Simulation summary

## tetragonal P42/nmc HfO2 with Ba substituting 6.25% of the cation sites and charge-compensating vacancies on 3.12% of the O sites, in-plane lattice fixed to the polar phase's (111) plane at +2% biaxial strain, most stable orientation of this phase, one Hf30Ba2O62 special quasirandom structure
r2SCAN+rVV10 results
remark: the tetragonal cell is distorted, and is tetragonal only on average
average Born effective charge of Ba: 2.83 e
average Born effective charge of Hf: 5.16 e
average Born effective charge of O: -2.59 e